Simulation summary

Compound	Space group	Case	Functional	Result
Al3GaP4	P-43m	Na substituting for Ga, atomically ordered alloy	DD-RSH-CAM	transition level above valence band (0/-1) 0.74 eV; transition level below conduction band (0/-1) 1.72 eV; transition level above valence band (-1/-2) 1.09 eV; transition level below conduction band (-1/-2) 1.37 eV
cubic BN	-	Cr substituting for B, μ_tot(q = -1) = 4 μB, μ_tot(q = -2) = 5 μB	DD-r²SCAN	transition level above valence band (-1/-2) 6.18 eV; transition level below conduction band (-1/-2) 0.50 eV